First-principles data

Calculations on La$_{2}$SiO$_{4}$Se (space group Pbcm, No. 57) with DFT-r2SCAN yield an E$_{f}$ of -3.34 eV per atom.